Simulation summary

Experiment gives CrO(OH) (phase not stated) an optical gap of 3.0 eV (n-type inner layer of passive film on Cr, pH 8.5 buffer, photocurrent spectroscopy). HSE06 predicts that beta-chromium oxyhydroxide [Pmn21, no. 31] has a calculated E_g of 4.36 eV.

r²SCAN+U+rVV10 predicts that K2CuMnCl6 [Cmc21, no. 36] has a formation energy per atom of -1.62 eV/atom.

r²SCAN+rVV10 predicts that Y(BH4)3 [P-43m] has an atomic volume of 10.9 Å3/atom.

r2SCAN gives MgNb2Ni3Sn3 [I-4m2, no. 119] a ρ of 7.62 g/cm3, a cohesive energy of 4.59 eV/atom and a total DOS at the Fermi energy of 0.062 per eV per atom.

HSE06 predicts that CsHgI3 [P4/mbm, no. 127] has a calculated E_g of 0.67 eV.

HSE06 gives Cs2KBiF6 [I4/m, no. 87] a calculated lowest direct bandgap of 6.52 eV.

Experiment gives Rb2Ag2GeS4 (monoclinic) a density of 4.159 g/cm³ (X-ray density). r²SCAN+rVV10 predicts that Rb2Ag2GeS4 [Fddd] has a ρ of 4.20 g/cm3, an energy relative to the most stable decomposition products of -13 meV atom⁻¹ and a cohesive energy of 3.51 eV/atom.

PBEsol+U+V (U and V by linear response) predicts that RbCrF3 [P3121] (element: Cr) has a PBEsol+U+V max. site moment of 3.11 μ_B.

r2SCAN predicts that Th2NiPt [Amm2, no. 38] has a shear modulus μ of 24 GPa and an E of 68 GPa.

r2SCAN predicts that SrYbSb [I4/mmm, no. 139] has a B_0 of 36 GPa.

an independent-particle absorption spectrum (r²SCAN+D3, shifted to HSE06's gap) predicts that LuSb3F12 [Cm, no. 8] (gap: HSE06, wavelength: 589, thickness: 500) has a calculated optical absorption edge minus bandgap of 0.26 eV, a polarization anisotropy of the absorption onset of 0.16 eV, an abs. coeff. (589 nm) of 0.00 per μm, a photovoltaic efficiency limit for an absorber thickness of 500 nm of 0.0 %, a refractive index at 589 nm of 1.70 and a birefringence at 589 nm of 0.066.

PET-OMat corrected by r²SCAN predicts that SmVO4 [P6222] (temperature: 1200) has an abs(mean α_L) over 300–1200 K of 4.6 ppm/°C.

PBE gives Mn3Co3NiSn [Pmm2] a ρ of 8.42 g/cm3, an energy relative to the most stable decomposition products of 42 meV atom⁻¹, a cohesive energy of 4.38 eV/atom and a total DOS at the Fermi energy of 0.40 per eV per atom.

PBE0 predicts that SrPb3F8 [Pm, no. 6] has a net magnetization of 0.00 Bohr magnetons per atom.

GW (G₀W₀@r²SCAN) gives Mg2ZnP2 [P3m1, no. 156] (start: r²SCAN) a calculated E_g of 1.90 eV.

r²SCAN+U+rVV10 gives BaVHO2 [Cmcm, no. 63] a highest magnetic moment on any atom of 1.18 μ_B, a spontaneous magnetization of 0.00 T and an energy by which FM order is favored over the best competing order of -128 meV per magnetic atom.

rev-vdW-DF2 gives CsTaI6 [R-3, no. 148] an atomic volume of 40.6 Å3/atom.

r²SCAN0 predicts that boron oxyfluoride [P41, no. 76] has a calculated E_g of 9.99 eV.

the RPA on formation and cohesion (on PBEsol's orbitals) predicts that ZrPtGe [Pnma, no. 62] (remark: from hcp Zr) has a formation energy E_f at the RPA level of -1.07 eV/atom.

r2SCAN predicts that RbReN2S [Pbcm] has a formation energy per atom of -0.47 eV/atom.

PBE predicts that Eu2Ir3PtSi4 [P-4m2] has a B_0 of 137 GPa.

r2SCAN predicts that PrAcN2 [P63mc, no. 186] has a formation energy per atom of -1.30 eV/atom.

r2SCAN predicts that Mn5Fe2S8 [Amm2] has a net magnetization of 0.33 Bohr magnetons per atom.

r2SCAN gives EuMg2Si2 [P4/mmm] a formation energy per atom of -0.41 eV/atom.

r2SCAN predicts that Ti5Nb4P [Cmcm, no. 63] has a calculated E_g of 0.00 eV.

r²SCAN with independent particles and HSE06's gap gives YBiO2I2 [P4mm, no. 99] (gap: HSE06, wavelength: 775, thickness: 500) an IPA optical dielectric constant of 5.72.

r²SCAN+U+rVV10 predicts that Cs2MnVI6 [Fm-3m, no. 225] has a highest magnetic moment on any atom of 4.60 μ_B, a spontaneous magnetization of 0.24 T and an energy by which FM order is favored over the best competing order of 9 meV per magnetic atom.

r2SCAN gives K2MnP [P4/nmm] a net magnetization of 0.00 Bohr magnetons per atom.

r²SCAN+rVV10 predicts that zinc indium sulfide [R-3m, no. 166] (spin-unpolarized) has a formation energy per atom of -0.73 eV/atom.

r²SCAN+rVV10 predicts that CsCd4As3 [P4/mmm, no. 123] has a ρ of 6.14 g/cm3 and a cohesive energy of 2.27 eV/atom.

PBE gives NiMn2F6 [P-31m, no. 162] a calculated lowest direct bandgap of 1.08 eV.

r2SCAN predicts that KCuMn3S4 [Cmme, no. 67] has an atomic volume of 23.5 Å3/atom.